First-principles data

1. wurtzite aluminum arsenide, neutral Cu in an interstitial position, 36-atom cell, Al-rich: rSCAN (remark: doubtful: it includes the strain energy of another functional's geometry) formation energy 2.25 eV
2. TiNb3Al2C2 [P3m1], neutral Nb vacancy (site 2 of 3), 32-atom cell, from the pure elements: PET-OMat-S (machine-learned potential) formation energy 4.44 eV
3. tungsten disulfide (WS2), neutral S-on-W antisite defect in a sheet, 36-atom cell, S-rich: DFT (LDA) (remark: doubtful: it includes the strain energy of another functional's geometry) formation energy 2.68 eV
4. NiCuAl [Imm2], neutral Al monovacancy, 27-atom cell, from the pure elements: DFT (PBE) (remark: doubtful) formation energy 2.27 eV
5. gallium arsenide (GaAs), neutral Ga monovacancy, 32-atom cell, As-rich: DFT (r2SCAN) (remark: doubtful: it includes the strain energy of another functional's geometry) formation energy 3.18 eV
6. iridium oxide (IrO2) [P42/mnm], neutral Ir monovacancy, 24-atom cell, Ir-rich: DFT (LDA) (remark: doubtful: it includes the strain energy of another functional's geometry) formation energy 3.71 eV
7. TaMoS4 [P-6m2], neutral Mo-on-Ta antisite defect, 24-atom cell, from the pure elements: PBE+D3(BJ) formation energy 0.43 eV
8. GeSi4 [Cm], neutral Si vacancy (site 7 of 8), 30-atom cell, Si-rich: DFT (PBE) formation energy 3.65 eV
9. GaAlInN3 [P3m1], neutral native N interstitial, 24-atom cell, from the pure elements: LAK (remark: doubtful: it includes the strain energy of another functional's geometry) formation energy 3.79 eV
10. Hf2ZrCN2 [P-3m1], neutral Zr monovacancy, 24-atom cell, from the pure elements: LAK (remark: doubtful: it includes the strain energy of another functional's geometry) formation energy 1.93 eV
11. CdHgS2 [P-4m2], neutral Hg-on-S antisite, 32-atom cell, from the pure elements: DFT (r2SCAN) formation energy 2.99 eV
12. MgZnO2 [P3m1], neutral Zn monovacancy, 36-atom cell, from the pure elements: MACE-MPA-0+D3(BJ) (machine-learned potential) formation energy 4.42 eV
13. CuAl2S4, neutral Al monovacancy (4-fold site) in a sheet, 28-atom cell, from the pure elements: PET-OMat-S (machine-learned potential) formation energy 3.03 eV
14. LiIn [Pm-3m], neutral Li monovacancy, 32-atom cell, Li-rich: DFT (PBEsol) formation energy 0.86 eV
15. MoVSeTe3 [P3m1], neutral vanadium monovacancy, 24-atom cell, from the pure elements: rev-vdW-DF2 formation energy 1.86 eV
16. GaSBr [Pmmn], neutral native Br interstitial, 24-atom cell, from the pure elements: PBE+D3(BJ) formation energy 2.03 eV
17. Y3InN4 [Cmmm], neutral O in an interstitial position, 32-atom cell, from the pure elements: DFT (LDA) (remark: doubtful: it includes the strain energy of another functional's geometry) formation energy -0.95 eV
18. MnSnO4 [P2/m], neutral Mn vacancy, 24-atom cell, from the pure elements: DFT (PBEsol) formation energy 8.94 eV
19. WMo3S8 [Pmm2], neutral S monovacancy (site 2 of 4), 24-atom cell, from the pure elements: SevenNet-0+D3(BJ) (machine-learned potential) formation energy 3.15 eV
20. Ta3WC2 [P3m1], neutral C monovacancy (next to 6 Ta), 24-atom cell, from the pure elements: DFT (PBEsol) formation energy 3.12 eV
21. GeSi4C4Sn [Cm], neutral C monovacancy (site 2 of 4), 30-atom cell, from the pure elements: PBE+D3(BJ) (remark: doubtful: it includes the strain energy of another functional's geometry) formation energy 3.13 eV
22. PtNi2Cu2Al5 [P3m1], neutral Al monovacancy (next to 6 Al, 1 Cu and 4 Ni), 30-atom cell, from the pure elements: DFT (PBE) (remark: doubtful: it includes the strain energy of another functional's geometry) formation energy 2.36 eV
23. TiTaSi4 [Amm2], neutral H in an interstitial position, 30-atom cell, from the pure elements: r2SCAN+SOC (remark: doubtful: it includes the strain energy of another functional's geometry) formation energy 1.45 eV
24. hcp rhenium, neutral H in an interstitial position, 48-atom cell, from the pure elements: DFT (PBEsol) (remark: doubtful) formation energy -0.15 eV